First-principles data

Within LDA, CaCdV2O7 (calcium cadmium vanadium oxide) (space group C2) (remark: doubtful: it includes the strain energy of another functional's geometry) is found to have a mixing enthalpy with respect to C2/m Cd2V2O7 and C2/m Ca2V2O7 of 2.721 meV per atom.